DFT results

| crystal | method | remark | result |
|---|---|---|---|
| a-Ta–W–Si (40 at.% Ta, 40 at.% W and 20 at.% Si) | r2SCAN meta-GGA | a learned potential made the glass; this method failed its lab check | κ_total(600 K) 8.81 W/m·K |
| amorphous Ni54Ta40P6 | r2SCAN meta-GGA | a learned potential made the glass; some cells are partly ordered; this method failed its lab check | κ_total(600 K) 9.25 W/m·K |
| melt-quenched amorphous Ta–Si–N (60 at.% Ta, 20 at.% Si and 20 at.% N) | r2SCAN meta-GGA | a learned potential made the glass; some cells are partly ordered; this method failed its lab check | κ_total(100 K) 1.44 W/m·K; κ_total(150 K) 2.02 W/m·K; κ_total(200 K) 2.59 W/m·K; κ_total(250 K) 3.16 W/m·K; κ_total(400 K) 4.90 W/m·K; κ_total(500 K) 6.09 W/m·K |
| a-Mo0.5Nb0.32Ni0.18 | r2SCAN meta-GGA | a learned potential made the glass; some cells are partly ordered; this method failed its lab check | κ_total(600 K) 13.9 W/m·K |
| a-Zr0.79Nb0.21 | r2SCAN meta-GGA | a learned potential made the glass; some cells are partly ordered; this method failed its lab check | κ_total(600 K) 11.7 W/m·K |
| a-Ca–Ti–La (70 at.% Ca, 20 at.% Ti and 10 at.% La) | r2SCAN meta-GGA | a learned potential made the glass; the alloy has partly unmixed; some cells are partly ordered; this method failed its lab check | κ_total(600 K) 10.9 W/m·K |
| a-Zr0.67W0.28Si0.05 | r2SCAN meta-GGA | a learned potential made the glass; this method failed its lab check | κ_total(600 K) 10.4 W/m·K |
| a-Ti0.45Ta0.23B0.32 | r2SCAN meta-GGA | a learned potential made the glass; this method failed its lab check | κ_total(600 K) 8.34 W/m·K |
| a-Mo0.46Ni0.27W0.27 | r2SCAN meta-GGA | a learned potential made the glass; this method failed its lab check | κ_total(100 K) 2.51 W/m·K; κ_total(150 K) 3.60 W/m·K; κ_total(200 K) 4.63 W/m·K; κ_total(250 K) 5.64 W/m·K; κ_total(400 K) 8.68 W/m·K; κ_total(500 K) 10.7 W/m·K |
| a-Ni0.63Ti0.21P0.16 | r2SCAN meta-GGA | a learned potential made the glass; this method failed its lab check | κ_total(600 K) 8.69 W/m·K |
| a-Mo0.72Ti0.16Ta0.12 | r2SCAN meta-GGA | a learned potential made the glass; some cells are partly ordered; this method failed its lab check | κ_total(100 K) 2.62 W/m·K; κ_total(150 K) 3.75 W/m·K; κ_total(200 K) 4.83 W/m·K; κ_total(250 K) 5.88 W/m·K; κ_total(400 K) 9.03 W/m·K; κ_total(500 K) 11.1 W/m·K |
| melt-quenched amorphous Ta0.67N0.33 | r2SCAN meta-GGA | a learned potential made the glass; some cells are partly ordered; this method failed its lab check | κ_total(600 K) 7.32 W/m·K |
| a-Ti0.53Cu0.15Si0.32 | r2SCAN meta-GGA | a learned potential made the glass; this method failed its lab check | κ_total(100 K) 1.61 W/m·K; κ_total(150 K) 2.32 W/m·K; κ_total(200 K) 2.96 W/m·K; κ_total(250 K) 3.58 W/m·K; κ_total(400 K) 5.43 W/m·K; κ_total(500 K) 6.66 W/m·K |
| a-Ni0.66Si0.08B0.15P0.11 | r2SCAN meta-GGA | a learned potential made the glass; this method failed its lab check | κ_total(100 K) 2.10 W/m·K; κ_total(150 K) 3.02 W/m·K; κ_total(200 K) 3.87 W/m·K; κ_total(250 K) 4.70 W/m·K; κ_total(400 K) 7.12 W/m·K; κ_total(500 K) 8.74 W/m·K |
| a-Ni0.63Al0.29Ta0.08 | r2SCAN meta-GGA | a learned potential made the glass; some cells are partly ordered; this method failed its lab check | κ_total(100 K) 2.25 W/m·K; κ_total(150 K) 3.25 W/m·K; κ_total(200 K) 4.20 W/m·K; κ_total(250 K) 5.13 W/m·K; κ_total(400 K) 7.91 W/m·K; κ_total(500 K) 9.73 W/m·K |
| amorphous Ca70Mg30 | r2SCAN meta-GGA | a learned potential made the glass; this method failed its lab check | κ_total(600 K) 23.3 W/m·K |
| a-W0.5Ta0.24B0.26 | r2SCAN meta-GGA | a learned potential made the glass; this method failed its lab check | κ_total(600 K) 9.22 W/m·K |
| a-W0.58Ta0.05B0.37 | r2SCAN meta-GGA | a learned potential made the glass; this method failed its lab check | κ_total(100 K) 1.87 W/m·K; κ_total(150 K) 2.65 W/m·K; κ_total(200 K) 3.40 W/m·K; κ_total(250 K) 4.14 W/m·K; κ_total(400 K) 6.34 W/m·K; κ_total(500 K) 7.83 W/m·K |
| amorphous Zr66Ta34 | r2SCAN meta-GGA | a learned potential made the glass; some cells are partly ordered; this method failed its lab check | κ_total(100 K) 2.21 W/m·K; κ_total(150 K) 3.15 W/m·K; κ_total(200 K) 4.06 W/m·K; κ_total(250 K) 4.97 W/m·K; κ_total(400 K) 7.68 W/m·K; κ_total(500 K) 9.50 W/m·K |
| a-Ta0.49Ti0.34B0.17 | r2SCAN meta-GGA | a learned potential made the glass; this method failed its lab check | κ_total(100 K) 1.78 W/m·K; κ_total(150 K) 2.53 W/m·K; κ_total(200 K) 3.27 W/m·K; κ_total(250 K) 4.01 W/m·K; κ_total(400 K) 6.25 W/m·K; κ_total(500 K) 7.78 W/m·K |